formula, space group, case, theory, result
Y6N5, C2/m, -, r2SCAN, "ρ(300 K) for 8 nm × 8 nm wire (r2SCAN, SOC-corrected where applicable) 58.9 μΩ cm; Drude relaxation time at room temperature (r2SCAN, with any spin-orbit correction) 19.8 fs; electrical resistivity due to phonon scattering at 77 K in the Ziman approximation, using r2SCAN with any correction for spin-orbit interaction 1.71 μΩ cm; unscreened plasma frequency (r2SCAN, spin-orbit corrected where applicable) 2.98 eV; phonon-limited temperature coefficient of resistivity α (300 K) 0.455 % per K; maximum-to-minimum directional resistivity ratio from r2SCAN with any spin-orbit coupling correction 1.36"
orthorhombic Cu₄SiSr, Cmmm, -, r2SCAN, "ρ(300 K) for 8 nm × 8 nm wire (r2SCAN, SOC-corrected where applicable) 18.9 μΩ cm; Drude relaxation time at room temperature (r2SCAN, with any spin-orbit correction) 9.6 fs; electrical resistivity due to phonon scattering at 77 K in the Ziman approximation, using r2SCAN with any correction for spin-orbit interaction 2.33 μΩ cm; plasma energy ħω_p (r2SCAN) 5.87 eV; r2SCAN phonon-limited temperature coefficient of resistivity α at room temperature with any correction for spin-orbit coupling 0.363 % per K; maximum-to-minimum directional resistivity ratio from r2SCAN with any spin-orbit coupling correction 2.02"
orthorhombic InLa₂Si₂, Pbam, -, r2SCAN, "ρ(300 K) for 8 nm × 8 nm wire (r2SCAN, SOC-corrected where applicable) 50.3 μΩ cm; Drude relaxation time at room temperature (r2SCAN, with any spin-orbit correction) 12.3 fs; electrical resistivity due to phonon scattering at 77 K in the Ziman approximation, using r2SCAN with any correction for spin-orbit interaction 10.01 μΩ cm; unscreened plasma frequency (r2SCAN, spin-orbit corrected where applicable) 2.60 eV; phonon-limited temperature coefficient of resistivity α (300 K) 0.361 % per K; maximum-to-minimum directional resistivity ratio from r2SCAN with any spin-orbit coupling correction 3.65"
tetragonal Er₂Mg₂Ru, I4/mmm, -, r2SCAN, "ρ(300 K) for 8 nm × 8 nm wire (r2SCAN, SOC-corrected where applicable) 18.5 μΩ cm; Drude relaxation time at room temperature (r2SCAN, with any spin-orbit correction) 19.1 fs; phonon-limited electrical resistivity at 77 K from the Ziman formula 1.83 μΩ cm; unscreened plasma frequency (r2SCAN, spin-orbit corrected where applicable) 4.73 eV; r2SCAN phonon-limited temperature coefficient of resistivity α at room temperature with any correction for spin-orbit coupling 0.361 % per K; maximum-to-minimum directional resistivity ratio from r2SCAN with any spin-orbit coupling correction 1.44"
trigonal Ag₈Al, P3̄1m, spin-orbit: if heavy, r2SCAN, "ρ(300 K) for 8 nm × 8 nm wire (r2SCAN, SOC-corrected where applicable) 14.3 μΩ cm"
ScTiN2, R-3m, spin-orbit: if heavy, r2SCAN, "ρ(300 K) for 8 nm × 8 nm wire (r2SCAN, SOC-corrected where applicable) 28.8 μΩ cm"
trigonal N₂OTi₆, P3̄1m, -, r2SCAN, "ρ(300 K) for 8 nm × 8 nm wire (r2SCAN, SOC-corrected where applicable) 45.3 μΩ cm; Drude scattering time τ at room temperature 10.46 fs; electrical resistivity due to phonon scattering at 77 K in the Ziman approximation, using r2SCAN with any correction for spin-orbit interaction 3.39 μΩ cm; plasma energy ħω_p (r2SCAN) 3.05 eV; r2SCAN phonon-limited temperature coefficient of resistivity α at room temperature with any correction for spin-orbit coupling 0.438 % per K; maximum-to-minimum directional resistivity ratio from r2SCAN with any spin-orbit coupling correction 1.78"
cubic Ge₄Na₃Pd₄, I4̄3m, -, r2SCAN, "ρ(300 K) for 8 nm × 8 nm wire (r2SCAN, SOC-corrected where applicable) 49.3 μΩ cm; Drude relaxation time at room temperature (r2SCAN, with any spin-orbit correction) 11.5 fs; phonon-limited electrical resistivity at 77 K from the Ziman formula 5.21 μΩ cm; unscreened plasma frequency (r2SCAN, spin-orbit corrected where applicable) 3.96 eV; r2SCAN phonon-limited temperature coefficient of resistivity α at room temperature with any correction for spin-orbit coupling 0.350 % per K; maximum-to-minimum directional resistivity ratio from r2SCAN with any spin-orbit coupling correction 1.00"
tetragonal AgMgZr, P4/nmm, -, r2SCAN, "ρ(300 K) for 8 nm × 8 nm wire (r2SCAN, SOC-corrected where applicable) 19.7 μΩ cm; Drude relaxation time at room temperature (r2SCAN, with any spin-orbit correction) 20.6 fs; electrical resistivity due to phonon scattering at 77 K in the Ziman approximation, using r2SCAN with any correction for spin-orbit interaction 1.87 μΩ cm; unscreened plasma frequency (r2SCAN, spin-orbit corrected where applicable) 4.78 eV; r2SCAN phonon-limited temperature coefficient of resistivity α at room temperature with any correction for spin-orbit coupling 0.356 % per K; maximum-to-minimum directional resistivity ratio from r2SCAN with any spin-orbit coupling correction 1.48"
MnP-type rhodium monoarsenide, -, -, r2SCAN, "ρ(300 K) for 8 nm × 8 nm wire (r2SCAN, SOC-corrected where applicable) 57.6 μΩ cm; Drude relaxation time at room temperature (r2SCAN, with any spin-orbit correction) 9.0 fs; phonon-limited electrical resistivity at 77 K from the Ziman formula 9.06 μΩ cm; unscreened plasma frequency (r2SCAN, spin-orbit corrected where applicable) 3.17 eV; r2SCAN phonon-limited temperature coefficient of resistivity α at room temperature with any correction for spin-orbit coupling 0.357 % per K; maximum-to-minimum directional resistivity ratio from r2SCAN with any spin-orbit coupling correction 2.35"
Sc5N4, C2/m, spin-orbit: if heavy, r2SCAN, "ρ(300 K) for 8 nm × 8 nm wire (r2SCAN, SOC-corrected where applicable) 30.8 μΩ cm"
orthorhombic CZnZr₂, Cmcm, -, r2SCAN, "ρ(300 K) for 8 nm × 8 nm wire (r2SCAN, SOC-corrected where applicable) 38.3 μΩ cm; Drude relaxation time at room temperature (r2SCAN, with any spin-orbit correction) 12.8 fs; electrical resistivity due to phonon scattering at 77 K in the Ziman approximation, using r2SCAN with any correction for spin-orbit interaction 4.40 μΩ cm; unscreened plasma frequency (r2SCAN, spin-orbit corrected where applicable) 3.42 eV; phonon-limited temperature coefficient of resistivity α (300 K) 0.401 % per K; maximum-to-minimum directional resistivity ratio from r2SCAN with any spin-orbit coupling correction 2.35"
tetragonal Ba₂Nb₅O₉, P4/mmm, -, r2SCAN, "ρ(300 K) for 8 nm × 8 nm wire (r2SCAN, SOC-corrected where applicable) 39.4 μΩ cm; Drude scattering time τ at room temperature 21.7 fs; electrical resistivity due to phonon scattering at 77 K in the Ziman approximation, using r2SCAN with any correction for spin-orbit interaction 1.65 μΩ cm; plasma energy ħω_p (r2SCAN) 3.08 eV; r2SCAN phonon-limited temperature coefficient of resistivity α at room temperature with any correction for spin-orbit coupling 0.451 % per K; maximum-to-minimum directional resistivity ratio from r2SCAN with any spin-orbit coupling correction 6.37"
rhombohedral Mg₂Ni₃P, R3̄m, -, r2SCAN, "ρ(300 K) for 8 nm × 8 nm wire (r2SCAN, SOC-corrected where applicable) 14.6 μΩ cm; Drude relaxation time at room temperature (r2SCAN, with any spin-orbit correction) 12.0 fs; phonon-limited electrical resistivity at 77 K from the Ziman formula 1.72 μΩ cm; unscreened plasma frequency (r2SCAN, spin-orbit corrected where applicable) 5.04 eV; r2SCAN phonon-limited temperature coefficient of resistivity α at room temperature with any correction for spin-orbit coupling 0.388 % per K; maximum-to-minimum directional resistivity ratio from r2SCAN with any spin-orbit coupling correction 2.80"
Zr2AlN, P63/mmc, -, r2SCAN, "ρ(300 K) for 8 nm × 8 nm wire (r2SCAN, SOC-corrected where applicable) 37.7 μΩ cm; Drude relaxation time at room temperature (r2SCAN, with any spin-orbit correction) 11.9 fs; electrical resistivity due to phonon scattering at 77 K in the Ziman approximation, using r2SCAN with any correction for spin-orbit interaction 2.69 μΩ cm; unscreened plasma frequency (r2SCAN, spin-orbit corrected where applicable) 4.08 eV; r2SCAN phonon-limited temperature coefficient of resistivity α at room temperature with any correction for spin-orbit coupling 0.401 % per K; ratio of the largest to the smallest principal resistivity 1.34"
rhombohedral calcium subnitride, R3̄m, -, r2SCAN, "ρ(300 K) for 8 nm × 8 nm wire (r2SCAN, SOC-corrected where applicable) 26.1 μΩ cm; Drude relaxation time at room temperature (r2SCAN, with any spin-orbit correction) 63.0 fs; electrical resistivity due to phonon scattering at 77 K in the Ziman approximation, using r2SCAN with any correction for spin-orbit interaction 0.86 μΩ cm; unscreened plasma frequency (r2SCAN, spin-orbit corrected where applicable) 2.82 eV; r2SCAN phonon-limited temperature coefficient of resistivity α at room temperature with any correction for spin-orbit coupling 0.411 % per K; ratio of the largest to the smallest principal resistivity 21.07"